Computed values

[DFT-r2SCAN] Na₂AsPS₄ (No. 1): static permittivity = 7.4
[DFT-PBEsol] HgCdBe₂Te₄ (No. 82) (remark: doubtful): static permittivity = 12.9